DFT results

AgDyGe (space group P-62m, no. 189) / r²SCAN / colour CIELAB (L*): 74 / colour CIELAB (a*): 0.00 / colour CIELAB (b*): -1 / colour CIELAB (C*): 1
BaIrP (space group P213) / r²SCAN / colour CIELAB (L*): 73 / colour CIELAB (a*): -8 / colour CIELAB (b*): -5 / colour CIELAB (C*): 9
Sn4AlAu3Sr2 (space group P-4m2, no. 115) / r²SCAN / electrons per atom (filled shells, Au 5d): 9.7 / band centre from the Fermi level (filled shells, Au 5d): -5.10 eV / electrons per atom (filled shells, Al 3p): 2.2 / band centre from the Fermi level (filled shells, Al 3p): -4.03 eV / electrons per atom (filled shells, Sn 5s): 1.5 / band centre from the Fermi level (filled shells, Sn 5s): -7.61 eV
Al2NiLa6 (space group P-62m, no. 189) / r²SCAN / interband ε2 (3 eV): 9.3 / interband ε2 (5 eV): 5.1
ZnNi9Si2 (space group P4/mmm, no. 123) / r²SCAN / shear modulus: 108 GPa / Young's modulus: 278 GPa / Poisson ratio: 0.29 / density: 8.47 g/cm³ / hydrostatic bulk modulus: 222 GPa / universal anisotropy index: 0.61
AgNaRbP (space group P2_1/m, no. 11) / r2SCAN+rVV10 / mean Bader charge (Rb): 0.73 e / mean Bader charge (Na): 0.81 e / mean Bader charge (Ag): -0.21 e / mean Bader charge (P): -1.33 e
Ca2Rh3IrGa4 (space group P-4m2) / r²SCAN / mean Bader charge (Ca): 1.45 e / mean Bader charge (Rh): -1.00 e / mean Bader charge (Ir): -1.16 e / mean Bader charge (Ga): 0.32 e
Sn2BaRb2Te4 (space group C2/m, no. 12) / r2SCAN+rVV10 / volume: 39 Å³/atom
CoZnMgF6 (space group P-31c, no. 163) / r2SCAN+U shifted to the HSE06 gap / refractive index at long wavelengths: 1.49 / electronic permittivity: 2.21 / refractive index at 589 nm: 1.50 / birefringence at long wavelengths: 0.028 / birefringence at 589 nm: 0.029 / Abbe number: 86
Li2Rb2SiO4 (space group P-1, no. 2) / r²SCAN / field gradient Vzz (Si): -1.91 ×10²¹ V/m² / field gradient's asymmetry (Si): 0.83
Na2SO3 (space group P-3) / r²SCAN / electron effective mass: 1.50 m_e
Ba2BiFeO5 (space group Cmc21) / r2SCAN+U / magnetic moment: 0.0 μB/atom
CsRuInH6 (space group P312) / r²SCAN / quadrupole coupling size (Ru): 1.19 MHz / highest NQR line (Ru): 0.356 MHz / field gradient Vzz (In): 28.6 ×10²¹ V/m² / field gradient's asymmetry (In): 0.00 / quadrupole coupling size (In): 534 MHz / highest NQR line (In): 88.9 MHz
Ca3Cu2Zn2P4 (space group P-3m1) / r²SCAN / gap slope with pressure: -5.7 meV/GPa / calculated gap slope with log volume: 0.43 eV / calculated least direct gap slope with log volume: -1.16 eV / hydrostatic bulk modulus: 76.1 GPa
VZrI6 (space group P-31m, no. 162) / r2SCAN+U+rVV10 / electron mass (in the ab plane): 14 m_e / electron mass (along c): 0.95 m_e
Pd3La2Si (space group Fmmm, no. 69) / r²SCAN / permittivity at 633 nm (ε1): -4.3 / permittivity at 633 nm (ε2): 13